First-principles data

According to PBEsol, Nb₄Ru in C2/m has a lowest optical phonon frequency at Γ (imaginary shown as negative) of 135.7 cm⁻¹.
At the LDA level, a freestanding sheet of ZnTe in R-3m (1 layer thick) shows a cleavage energy E_cl of 0.24 J/m².
At the r2SCAN+SOC level, the (10-10) surface of Zr3Pt2PdZn3 in P-62m (6.2 Å film) shows an E_vac − E_F of 3.85 eV.
According to PBEsol, an indium substitutional on gallium (In_Ga) (9-fold site) in MnGa₅ in I4/mcm (on 1 of 20 sublattice sites) has a DOS near E_F (about ±0.4 eV) of 0.593 states/eV per atom, a near-E_F spin polarization of -18.25 %, a total spin magnetic moment of the cell of 5.861 μ_B and a max. atomic spin moment m_s of 1.530 μ_B.